Calculated properties

Calculations on a Ga atom (neighbours O at 1.83, 1.89 and 1.96 Å; H at 1.57 Å; nearest metal Ga at 3.00 Å; 1.57 Å from the defect) at an O vacancy holding two H (charge +2; as one H on metal and a hydroxyl; the missing O was bonded to 1 Ga and 2 Zn; nearest metals Ga at 1.8 Å, Zn at 2.5 Å, Zn at 2.8 Å, In at 3.1 Å and Ga at 3.7 Å) in reduced-density amorphous InGaZnO$_{4}$ (ρ = 4.75 g cm⁻³) with HSE06 on r²SCAN geometries (remark: such values missed their lab check; a learned potential made the glass) yield a NQCC C_Q for Ga-71 of 33.1 MHz and an EFG asymmetry parameter η of 0.71.